crystal, system, theory, quadrupole coupling eQVzz/h of ⁶⁹Ga [MHz], net spin on the atom (in its Voronoi cell) [electrons]
GaN (gallium nitride), "Al on the Ga site paired with Zn on the Ga site, charge 0, spin 1/2, about C1 symmetry, nucleus: Ga with 4 N at 1.93 to 1.96 Å, 1.95 Å from the atom with the most spin, the highest in isotropic coupling's size of 3 such", r2SCAN on HSE06 geometries, 11.0, -0.004